V3Pt5 (space group Amm2)
functional: HSE06
theoretical band gap: 0.0 eV

Ni2SeO (space group Fmmm)
functional: HISS
remark: doubtful
theoretical band gap: 2.0 eV

BaCuAs2 (space group Cmcm), -1.5% biaxial strain in (001), no Poisson relaxation
functional: HSE12
theoretical band gap: 0.0 eV

Sc2TeSe3 (space group P1), -4.5% biaxial strain in (010), no Poisson relaxation
functional: HSE06
theoretical band gap: 0.6 eV

W4S5Se3 (space group P3m1)
functional: LDA (VWN)
theoretical band gap: 0.6 eV

CsLaS2O8 (space group P-3m1)
functional: r2SCAN
theoretical band gap: 5.4 eV

BeZnSe2 (space group R3m), +1% axial strain in the [0001] direction
functional: HSE06
theoretical band gap: 3.3 eV

Hg3ZnTe4 (space group Pm), [100] axis strained by -3.6%, remaining dimensions unchanged
functional: PBEsol
theoretical band gap: 0.0 eV

HfSi (space group Cmcm)
functional: HISS
theoretical band gap: 0.0 eV

CaHfZrIr2 (space group I-4m2)
functional: MS1
theoretical band gap: 0.0 eV

AuC2N3 (space group Cmcm)
functional: DSH
theoretical band gap: 4.7 eV

LiSrP (space group P-6m2)
functional: HSE06
theoretical band gap: 1.4 eV

tantalum(IV) sulfide (space group R-3m), -0.8% axial strain in the [1-100] direction
functional: HSE06+D3(BJ)
theoretical band gap: 0.0 eV

Hf2TaSe4Te2 (space group P3m1), -0.5% axial strain in the [1-100] direction
functional: r2SCAN+D3(BJ)
theoretical band gap: 0.0 eV

AgCu3In2 (space group P3m1)
functional: PBEsol
theoretical band gap: 0.0 eV

Hf2RhZn (space group Fm-3m)
functional: LDA
theoretical band gap: 0.0 eV

Cs2Ga2BrCl5 (space group P1), biaxially strained by +2% in the (001) plane
functional: PBEsol
theoretical band gap: 3.5 eV

KRhSe2 (space group R-3m)
functional: HSE06
theoretical band gap: 1.8 eV

MgAl2SnO6 (space group R3)
functional: HSE06
theoretical band gap: 5.2 eV

ZrIrAuAl (space group F-43m)
functional: HSE12s
theoretical band gap: 0.0 eV

MgYAlGe2 (space group P3m1)
functional: HSE03
theoretical band gap: 0.0 eV

Ca3Al2As4 (space group C2/c), biaxially strained by -1.2% in the (010) plane
functional: SCAN+rVV10
theoretical band gap: 1.3 eV

Ir2NiSi6 (space group P-3m1)
functional: HSE06
theoretical band gap: 0.0 eV

ScTlSnBr6 (space group P312), -0.75% axial strain in the [1-100] direction
functional: SCAN0
theoretical band gap: 4.4 eV